Simulation summary

When the second transition state in the aqueous cleavage of the Si-N bond of Si(SiH3)(NH2)2-NHSiH3 (a cluster model of silicon-rich nitride) by HF with H3O⁺ (3 further explicit waters, etchant at 1 mol/L, its parts already together, associative path; at this point: 2 H transfers) is calculated with ωB97M-V/SMD//B3LYP-D4, the Wiberg bond order between the central Si and the leaving N is 0.84, the IAO atomic charge at the Si centre is 1.35 e and the net atomic charge of the leaving N from IAO population analysis is -1.16 e.
When the third transition state in the aqueous cleavage of the Si-N bond of SiF3-N(SiH3)2 (a cluster model of silicon nitride) by HF (2 further explicit waters, etchant at 1 mol/L, associative path; at this point: Si-O forms) is calculated with ωB97M-V/SMD//B3LYP-D4, the Wiberg bond order between the central Si and the leaving N is 0.47, the IAO atomic charge at the Si centre is 2.04 e, the net atomic charge of the leaving N from IAO population analysis is -1.11 e and the Wiberg index for the partially formed Si-O bond is 0.05.